First-principles data

Crystal; Method; Adsorption-induced change in zero-point energy [eV]; q_Bader(ads) [e]; Adsorption-induced work function change at a coverage of one adsorbate per 1.19 nm² [eV]; top harmonic vibrational frequency of the adsorbed species [cm⁻¹]
adsorbed NH3 on Ir(100); rev-vdW-DF2; 0.12; 0.23; -0.91; 3434